Calculated properties

Stillinger-Weber (force field) run on Cd2Hg2TeSe3 [#156] finished: bulk modulus = 50 GPa
MACE-MPA-0 (machine-learned potential) run on Nb3Ni8 [#12] finished: bulk modulus = 213 GPa
MACE-MPA-0+D3(BJ) (machine-learned potential) run on Ga4AsPSb2 [Pm] finished: bulk modulus = 67 GPa
PET-OMat-S (machine-learned potential) run on Sr2PtAgAs2 [#187] finished: bulk modulus = 59 GPa